Computed values

## methylated amorphous SiO2 with 2.8 Si-CH3/nm² and 1.4 OH/nm² (model of SiOCH), reaction C-H* + RuO4 → C-(RuO4·H)* at a full inhibitor layer of HCOOH (bound by HCOOH + OH* → CHO2* + H2O; 1.4 per nm²), less one molecule per cell,, 10 Pa gas pressure, 1.45 nm² cell
transition-state theory on HSE06-D3(BJ)//r2SCAN+rVV10 results
remark: not checked against measurements; one patch of a glass that a learned potential made; the slab may have a lower form; with estimated vibrations
log10 of the forward rate constant from the adsorbed state (s⁻¹) at 250 °C: 0.4